[harmonic transition-state theory on RPBE//rev-vdW-DF2] the reaction MoCp(CO)(NO)* → Mo(CO)(NO)* + (Cp)* on Mo(110) (remark: a much lower path may exist; an earlier saddle may be higher; no saddle, and the path may rise further): 200 °C forward rate constant, log10(k/s⁻¹) = -12.2, 300 °C forward rate constant, log10(k/s⁻¹) = -7.9, 400 °C forward rate constant, log10(k/s⁻¹) = -4.9, log10 of the reverse rate coefficient in s⁻¹ per surface site at 300 °C, for unit coverages of the reacting species = -2.9
[harmonic transition-state theory on rev-vdW-DF2] Al(N(CH3)2)F2* → Al(N(CH3)2)F* + F* on the Al/Rh-terminated RhAl(110) surface (remark: this method missed its lab check on barriers): 200 °C forward rate constant, log10(k/s⁻¹) = 5.1, 300 °C forward rate constant, log10(k/s⁻¹) = 6.5, 400 °C forward rate constant, log10(k/s⁻¹) = 7.6, log10 of the reverse rate coefficient in s⁻¹ per surface site at 300 °C, for unit coverages of the reacting species = 10.9, common logarithm of the reaction probability per molecule striking the surface from the gas at 300 °C = 0.0
[harmonic transition-state theory on rev-vdW-DF2] the reaction Ir(acac)(CO)2* → Ir(CO)2* + acac* on Ir(111) precovered with 7.4 Si per nm², 1.61 nm² cell, acac: acetylacetonate (remark: this method missed its lab check on clean surfaces' barriers; may be too fast, as any rise to the separated fragments isn't counted): 200 °C forward rate constant, log10(k/s⁻¹) = 8.9, 300 °C forward rate constant, log10(k/s⁻¹) = 10.0, 400 °C forward rate constant, log10(k/s⁻¹) = 10.7, common logarithm of the reaction probability per molecule striking the surface from the gas at 300 °C = 0.0
[harmonic transition-state theory on rev-vdW-DF2] reaction Ru(EtCp)(dmpd)* → Ru(CH3C(CH2)CHC(CH2)CH2)(EtCp)* + H* on Ru(10-15), dmpd: 2,4-dimethylpentadienyl (remark: this method missed its lab check on barriers; the barrier may be far too high, as the path may not begin at the reactant's lowest pose): 200 °C forward rate constant, log10(k/s⁻¹) = 3.0, 300 °C forward rate constant, log10(k/s⁻¹) = 4.7, 400 °C forward rate constant, log10(k/s⁻¹) = 6.0, log10 of the reverse rate coefficient in s⁻¹ per surface site at 300 °C, for unit coverages of the reacting species = -8.3, common logarithm of the reaction probability per molecule striking the surface from the gas at 300 °C = 0.0
[harmonic transition-state theory on rev-vdW-DF2] the reaction CHC* → CH* + C* on Si-terminated IrSi(011) (axes b < a < c) (remark: this method missed its lab check on barriers; the barrier may be too low, as DFT didn't follow the whole path): 200 °C forward rate constant, log10(k/s⁻¹) = -12.4, 300 °C forward rate constant, log10(k/s⁻¹) = -7.9, 400 °C forward rate constant, log10(k/s⁻¹) = -4.7, log10 of the reverse rate coefficient in s⁻¹ per surface site at 300 °C, for unit coverages of the reacting species = 5.0
[harmonic transition-state theory on r2SCAN+rVV10//rev-vdW-DF2] dissociation of adsorbed CCHCHCCHCHC into adsorbed CCHCHCCHCC and H on Rh(211) (remark: the same calculation in rev-vdW-DF2 missed its lab check on barriers; the slab's lower magnetic state isn't used): 200 °C forward rate constant, log10(k/s⁻¹) = 2.0, 300 °C forward rate constant, log10(k/s⁻¹) = 4.0, 400 °C forward rate constant, log10(k/s⁻¹) = 5.4, log10 of the reverse rate coefficient in s⁻¹ per surface site at 300 °C, for unit coverages of the reacting species = 6.9
[harmonic transition-state theory on optB88-vdW//rev-vdW-DF2] elementary step CoCl* → Co* + Cl* on Co/Si-terminated CoSi(100) (remark: the same calculation in rev-vdW-DF2 missed its lab check on barriers): 200 °C forward rate constant, log10(k/s⁻¹) = 4.4, 300 °C forward rate constant, log10(k/s⁻¹) = 5.8, 400 °C forward rate constant, log10(k/s⁻¹) = 6.9, log10 of the reverse rate coefficient in s⁻¹ per surface site at 300 °C, for unit coverages of the reacting species = 12.5
[harmonic transition-state theory on r2SCAN+rVV10//rev-vdW-DF2] dissociation of adsorbed BH2 into adsorbed BH and H on Cu(111) (remark: the same calculation in rev-vdW-DF2 missed its lab check on barriers): 200 °C forward rate constant, log10(k/s⁻¹) = 8.2, 300 °C forward rate constant, log10(k/s⁻¹) = 9.1, 400 °C forward rate constant, log10(k/s⁻¹) = 9.7, log10 of the reverse rate coefficient in s⁻¹ per surface site at 300 °C, for unit coverages of the reacting species = 10.9